1. one Br atom on free-standing monolayer h-BN with a four-atom hole (one N and its three neighbours), where it lands: r²SCAN+rVV10 (remark: bonds of the sheet break open) maximum magnitude of an atomic moment opposed to the main moment, PAW-sphere integrated 0.57 μB, largest on-site moment in the PAW sphere, magnitude 0.57 μB
2. one Ne atom on free-standing monolayer 1H-MoS2 with a vacancy of one Mo and three of its S neighbours (cut from the upper face), at the transition state for passing through: RPBE-D3(0) on r²SCAN+rVV10 geometries (remark: the defect has reconstructed, with an atom moved to another site) maximum magnitude of an atomic moment opposed to the main moment, PAW-sphere integrated 0.36 μB, largest on-site moment in the PAW sphere, magnitude 0.37 μB